{"compound": "Ge/Al₀.₆₈₇₅Ga₀.₃₁₂₅As heterojunction, coherently strained to (110)-oriented Ge", "method": "HSE06+SOC", "Ev(first layer) - Ev(second layer) [eV]": 1.04, "calculated band gap of the first layer [eV]": 0.716, "calculated band gap of the second layer [eV]": 1.95}